{"compound": "MnTe", "space_group": "P42/mnm", "method": "TASK", "remark": "not the ground state", "net magnetic moment μ [μB per atom]": 2.50}
{"compound": "Mn3ZnGe2", "space_group": "P6/mmm", "method": "DFT (LDA)", "net magnetic moment μ [μB per atom]": 0.00}
{"compound": "H4MnO2Cl2", "space_group": "C2/m", "system": "+3% uniaxial strain along [001], other dimensions held", "method": "DFT (r2SCAN)", "remark": "not the ground state", "net magnetic moment μ [μB per atom]": 0.56}
{"compound": "CuBa2Si2O7", "space_group": "P-421m, tetragonal", "system": "under 4 GPa pressure", "method": "DFT-PBEsol", "net magnetic moment μ [μB per atom]": 0.08}
{"compound": "HfTiNaTe4", "space_group": "Cm, monoclinic", "system": "using the NaCrHfTe4 cell parameters", "method": "HISS", "net magnetic moment μ [μB per atom]": 0.14}
{"compound": "Mn3Al2Ge", "space_group": "Cmmm", "method": "HSEsol", "net magnetic moment μ [μB per atom]": 1.59}
{"compound": "VTaS2Se2", "space_group": "R3m, rhombohedral", "method": "rev-vdW-DF2+SOC", "net magnetic moment μ [μB per atom]": 0.13}
{"compound": "ordered Ba0.5Sr1.5CeO3", "space_group": "C2, monoclinic", "method": "DFT (r2SCAN)", "net magnetic moment μ [μB per atom]": 0.18}